Computed values

1. bare TiN(100) slab, MoCl5 adsorbed on a full inhibitor layer of thiophene (bound by thiophene → C4H3S* + ½ H2; 3.9 per nm²), less one molecule per cell,, 1.78 nm² periodic slab model: rev-vdW-DF2//r²SCAN+rVV10 (remark: not checked against measurements; its electronic state is in doubt) molecular adsorption energy (negative if bound) -3.25 eV
2. bare ruthenium(0001), RuO4 adsorbed on a full inhibitor layer of butylphosphonic acid (bound by BuPO3H2 → PC4H10O3* + ½ H2; 5.7 per nm²), 1.57 nm² periodic slab model: optB88-vdW//r²SCAN+rVV10 (remark: not checked against measurements; the adsorbed precursor is ionized, so this holds only at about one per cell; the reference layer relaxed to a lower form) molecular adsorption energy (negative if bound) -1.17 eV
3. model SiOCH: methylated a-SiO2, 2.8 Si-CH3 nm⁻², 1.4 OH nm⁻², dicarbonyl(cyclopentadienyl)(ethyl)ruthenium adsorbed on a full inhibitor layer of (dimethylamino)trimethylsilane (bound by SiMe3(NMe2) + H* → SiC3H9* + C2H7N; 0.7 per nm²), 1.45 nm² periodic slab model: optB88-vdW//r²SCAN+rVV10 (remark: not checked against measurements; one patch of a glass that a learned potential made; the slab may have a lower form) molecular adsorption energy (negative if bound) -0.84 eV
4. bare platinum(111), bis(tert-butylimido)bis(dimethylamido)molybdenum adsorbed, 1.07 nm² periodic slab model: rev-vdW-DF2//r²SCAN+rVV10 (remark: this method missed its lab check on desorption; its electronic state is in doubt) molecular adsorption energy (negative if bound) -2.96 eV
5. bare Si0.5Ge0.5(100) in the p(2×2) buckled-dimer reconstruction, SiH2Cl2 adsorbed, 1.22 nm² periodic slab model: rev-vdW-DF2//r²SCAN+rVV10 (remark: not checked against measurements; a lower, reacted state exists; one random arrangement of the alloy) molecular adsorption energy (negative if bound) -0.42 eV
6. AlN(0001) with 3/4 ML NH2 and 1/4 ML NH3 on the top-layer Al atoms, (ethylcyclopentadienyl)(pyrrolyl)ruthenium adsorbed, 1.00 nm² periodic slab model: HSE06-D3(BJ)//r²SCAN+rVV10 (remark: not checked against measurements; the polar slab has an unscreened field) molecular adsorption energy (negative if bound) -0.84 eV
7. bare tungsten(110), Hf(NO3)4 adsorbed on a full inhibitor layer of aniline (bound by aniline → C6H6N* + ½ H2; 2.0 per nm²), less one molecule per cell,, 1.48 nm² periodic slab model: rev-vdW-DF2//r²SCAN+rVV10 (remark: not checked against measurements; the adsorbed precursor is ionized, so this holds only at about one per cell) molecular adsorption energy (negative if bound) -0.78 eV
8. amorphous Ta2O5 with 4.7 OH per nm², bis(ethylcyclopentadienyl)ruthenium adsorbed on a full inhibitor layer of acetic acid (bound by AcOH + OH* → C2H3O2* + H2O; 3.9 per nm²), 1.27 nm² cell: optB88-vdW//r²SCAN+rVV10 (remark: not checked against measurements; one patch of a glass that a learned potential made; the slab has a lower form) molecular adsorption energy (negative if bound) -1.09 eV
9. amorphous TiO2 with 4.1 OH per nm², tricarbonyl(trimethylenemethane)ruthenium adsorbed on a full inhibitor layer of ethanol (bound by EtOH + OH* → C2H5O* + H2O; 4.1 per nm²), less one molecule per cell,, 1.46 nm² cell: optB88-vdW//r²SCAN+rVV10 (remark: not checked against measurements; one patch of a glass that a learned potential made) molecular adsorption energy (negative if bound) -0.81 eV
10. a-Si3N4 with 4.3 NH2/nm² and 4.3 NH/nm², H2O adsorbed on a full inhibitor layer of trichloro(propyl)silane (bound by Si(nPr)Cl3 + H* → SiC3H7Cl2* + HCl; 2.6 per nm²), 1.16 nm² periodic slab model: rev-vdW-DF2//r²SCAN+rVV10 (remark: r2SCAN+rVV10 missed its lab check on layers' densities and losses; one patch of a glass that a learned potential made; the slab has a lower form) molecular adsorption energy (negative if bound) -0.30 eV
11. bare copper(111), tetrakis(dimethylamido)hafnium adsorbed on a full inhibitor layer of benzotriazole (bound by benzotriazole → C6H4N3* + ½ H2; 4.7 per nm²), less one molecule per cell,, 1.48 nm² periodic slab model: rev-vdW-DF2//r²SCAN+rVV10 (remark: not checked against measurements) molecular adsorption energy (negative if bound) -0.54 eV
12. amorphous Al2O3 film surface with an areal OH density of 7.2/nm², HfCl4 adsorbed on a full inhibitor layer of ethanol (bound by EtOH + OH* → C2H5O* + H2O; 5.4 per nm²), 1.11 nm² periodic slab model: HSE06-D3(BJ)//r²SCAN+rVV10 (remark: not checked against measurements; one patch of a glass that a learned potential made; the slab has a lower form) molecular adsorption energy (negative if bound) -1.02 eV
13. amorphous InGaZnO4 film surface with an areal OH density of 6.9/nm², MoO2Cl2 adsorbed on a full inhibitor layer of aniline (bound by aniline + OH* → C6H6N* + H2O; 4.3 per nm²), less one molecule per cell,, 1.16 nm² periodic slab model: r²SCAN+rVV10 (remark: not checked against measurements; one patch of a glass that a learned potential made; the slab has a lower form) molecular adsorption energy (negative if bound) -1.11 eV
14. amorphous WO3 with 4.1 × 10¹⁴ OH/cm² (model of W native oxide), tetrakis(dimethylamido)hafnium adsorbed on a full inhibitor layer of bis(dimethylamino)dimethylsilane (bound by SiMe2(NMe2)2 + 2 H* → SiC4H13N* + C2H7N; 2.0 per nm²), 1.46 nm² periodic slab model: rev-vdW-DF2//r²SCAN+rVV10 (remark: not checked against measurements; one patch of a glass that a learned potential made; other bonds change too) molecular adsorption energy (negative if bound) -0.66 eV
15. bare C54 TiSi2(001) surface, tetrakis(tert-butoxo)hafnium adsorbed, 1.57 nm² periodic slab model: optB88-vdW//r²SCAN+rVV10 (remark: not checked against measurements; the slab has a lower form) molecular adsorption energy (negative if bound) -3.53 eV
16. amorphous HfO2 film surface with an areal OH density of 6.7/nm², pyridine adsorbed, 1.19 nm² periodic slab model: rev-vdW-DF2//r²SCAN+rVV10 (remark: not checked against measurements; one patch of a glass that a learned potential made) molecular adsorption energy (negative if bound) -1.19 eV
17. bare molybdenum(110), bis(ethylbenzene)molybdenum adsorbed on a full inhibitor layer of ethanol (bound by EtOH → C2H5O* + ½ H2; 5.9 per nm²), less one molecule per cell,, 1.54 nm² periodic slab model: optB88-vdW//r²SCAN+rVV10 (remark: not checked against measurements; the reference layer relaxed to a lower form) molecular adsorption energy (negative if bound) -0.93 eV
18. amorphous Si2N2O with 1.7 NH2, 3.4 OH and 3.4 NH per nm², HfCl4 adsorbed on a full inhibitor layer of (dimethylamino)trimethylsilane (bound by SiMe3(NMe2) + H* → SiC3H9* + C2H7N; 2.5 per nm²), 1.18 nm² cell: r²SCAN+rVV10 (remark: not checked against measurements; one patch of a glass that a learned potential made; the slab has a lower form) molecular adsorption energy (negative if bound) -0.54 eV
19. 4H-SiC(0001) with each outermost Si atom capped by a single OH, tetrakis(dimethylamido)hafnium adsorbed, 0.98 nm² periodic slab model: r²SCAN+rVV10 (remark: not checked against measurements; on the hexagonally stacked one of this polytype's two terraces) molecular adsorption energy (negative if bound) -0.90 eV
20. Cu2O(100) surface bearing 5.6 bridging OH groups per nm², representing the native oxide of copper, bis(ethylcyclopentadienyl)ruthenium adsorbed on a full inhibitor layer of (dimethylamino)trimethylsilane (bound by SiMe3(NMe2) + H* → SiC3H9* + C2H7N; 2.8 per nm²), 1.43 nm² periodic slab model: rev-vdW-DF2//r²SCAN+rVV10 (remark: not checked against measurements) molecular adsorption energy (negative if bound) -0.63 eV
21. bare cobalt(0001), HfCl4 adsorbed on a full inhibitor layer of aniline (bound by aniline → C6H6N* + ½ H2; 2.0 per nm²), 1.47 nm² periodic slab model: rev-vdW-DF2//r²SCAN+rVV10 (remark: not checked against measurements; the inhibitors move aside, over an unknown barrier) molecular adsorption energy (negative if bound) -1.79 eV